Experiment gives KGaO2 (Pbca) a density of 3.78 g/cm³. r²SCAN gives KGaO2 (#146) a density of 3.42 g/cm³ and a cohesive energy of 4.31 eV/atom.
r²SCAN predicts that TaGa2Ge2 (I4/mmm) has a density of 8.35 g/cm³, an energy above competing phases of 252 meV/atom, a cohesive energy of 4.19 eV/atom and a states at Fermi level of 0.33 per eV per atom.
r²SCAN gives In2HfO5 (P-1) a density of 8.18 g/cm³, an energy above competing phases of 72 meV/atom and a cohesive energy of 5.68 eV/atom.
r2SCAN+U predicts that NiCr2ZrO6 (#14) has a density of 5.80 g/cm³.
r²SCAN gives V4Co2BeB12 (#71) a density of 5.27 g/cm³, an energy above competing phases of 34 meV/atom, a cohesive energy of 6.13 eV/atom and a states at Fermi level of 0.28 per eV per atom.
r2SCAN+rVV10 predicts that ZrSiSe4 (#14) has a density of 4.61 g/cm³, an energy above competing phases of 7 meV/atom and a cohesive energy of 4.63 eV/atom.
r2SCAN+rVV10 predicts that Nb2MoTe4 (#147) has a density of 7.39 g/cm³, an energy above competing phases of 46 meV/atom, a cohesive energy of 4.65 eV/atom and a states at Fermi level of 0.10 per eV per atom.
r2SCAN+rVV10 predicts that RaRhCuH6 (P21/c) has a density of 6.72 g/cm³, an energy above competing phases of -13 meV/atom and a cohesive energy of 3.22 eV/atom.
r²SCAN gives YAu3O6 (C2/m) a density of 9.57 g/cm³, an energy above competing phases of 56 meV/atom and a cohesive energy of 4.20 eV/atom.
r2SCAN+rVV10 predicts that Y2SbTeCl (#160) has a density of 4.98 g/cm³, an energy above competing phases of 119 meV/atom and a cohesive energy of 4.79 eV/atom.
r²SCAN gives In2WO3 (#2) a density of 7.83 g/cm³ and a cohesive energy of 5.07 eV/atom.
Experimentally, CuF2 (P21/c) has a density of 4.85 g/cm³ and a cohesive energy of 3.55 eV per atom (heats of formation). r2SCAN+rVV10 predicts that monoclinic CuF2 (P21/c) has a density of 4.98 g/cm³ and a cohesive energy of 3.82 eV/atom.
r²SCAN gives Hf2SiO6 (#149) a density of 8.24 g/cm³, an energy above competing phases of 232 meV/atom and a cohesive energy of 7.16 eV/atom.
r2SCAN+rVV10 predicts that ScNiAs (#62) has a density of 6.59 g/cm³, an energy above competing phases of -37 meV/atom, a cohesive energy of 5.17 eV/atom and a states at Fermi level of 0.05 per eV per atom.
r2SCAN+U predicts that CuCoInO4 (P4122) has a density of 6.30 g/cm³ and an energy above competing phases of 87 meV/atom.
r²SCAN gives SrNi4Si (#65) a density of 6.84 g/cm³, an energy above competing phases of 54 meV/atom, a cohesive energy of 4.46 eV/atom and a states at Fermi level of 0.44 per eV per atom.